Computed values

Task: estimate the TM result for intermetallic WAu5 in Cmmm, No. 65.
Answer: density of states within about 0.2 eV of the Fermi level 0.794 states/eV per atom

Task: estimate the DFT-r2SCAN result for Li2Ti3VO8 (lithium titanium vanadium oxide) in P4332, No. 212 (remark: not the ground state).
Answer: formation energy -3.03 eV per atom